crystal & space group & system & theory & remark & result \\
\hline
In₃GaSb₄ & Cm & Sn_Sb (site 6 of 8), 1 out of 24 & hybrid DFT (HSE06) & - & theoretical HOMO-LUMO energy gap ΔE_HL 0.000 eV \\
Mn₂CoAl & F-43m & Au_Al, 1 out of 8 & hybrid DFT (HSE06) & doubtful: the moment doesn't fit the electron count, so bands are partly filled on this k-mesh & theoretical HOMO-LUMO energy gap ΔE_HL 0.000 eV; cell spin magnetic moment 65.25 μB; largest single-site spin moment (m_max) 3.772 μB \\
ZnIn2Se4 & - & Li substituting for Zn in a sheet, 1 in 4 & DFT-PBEsol & doubtful: the moment doesn't fit the electron count, so bands are partly filled on this k-mesh & theoretical HOMO-LUMO energy gap ΔE_HL 0.000 eV \\
zinc-blende AlP & F-43m & Ir substituting for Al, 1 in 27 & optB88-vdW & - & theoretical HOMO-LUMO energy gap ΔE_HL 0.000 eV \\
2H-SnS₂ & - & Rh_Sn, 1 out of 9 & HSE06+D3(BJ) & - & theoretical HOMO-LUMO energy gap ΔE_HL 0.000 eV \\
BaGeOsO6 & P312 & - & PBE0 & - & theoretical HOMO-LUMO energy gap ΔE_HL 2.199 eV \\
Ag2BiO3 & Pnn2 & - & hybrid DFT (HSE06) & - & theoretical HOMO-LUMO energy gap ΔE_HL 1.823 eV \\
In₄GaAl₂As₇ & R3m & - & DFT (LDA) & - & theoretical HOMO-LUMO energy gap ΔE_HL 0.000 eV \\
Nb₂AsP & C2 & Zr_Nb (site 3 of 5), 1 out of 16 & hybrid DFT (HSE06) & doubtful & theoretical HOMO-LUMO energy gap ΔE_HL 0.000 eV \\
NaSrGaF₆ & P312 & O_F, x_O = 16.7% & DFT-PBEsol & - & theoretical HOMO-LUMO energy gap ΔE_HL 0.780 eV \\
Li₈PtO₆ & R-3 & N_O, x_N = 4.17% & r2SCAN+rVV10 & - & theoretical HOMO-LUMO energy gap ΔE_HL 1.031 eV \\
InGa3TeSe3 & P1 & neutral Ga vacancy (site 1 of 6), 32-atom cell & HSE06+D3(BJ) & - & theoretical HOMO-LUMO energy gap ΔE_HL 0.000 eV \\
LiSnAs & R-3m & Ge_As, x_Ge = 12.5% & vdW-DF-cx & - & theoretical HOMO-LUMO energy gap ΔE_HL 0.000 eV \\
LiCaSb & Pnma & Mg_Li, 1 out of 8 & vdW-DF & - & theoretical HOMO-LUMO energy gap ΔE_HL 0.000 eV \\
CdZn₃O₄ & Pm & Cu_Cd (site 2 of 2), 1 out of 4 & DFT-PBEsol & - & theoretical HOMO-LUMO energy gap ΔE_HL 0.000 eV \\
Ga₂Te₅ & I4/m & Ti_Te (4-fold site), 1 out of 40 & DFT-PBEsol & - & theoretical HOMO-LUMO energy gap ΔE_HL 0.159 eV \\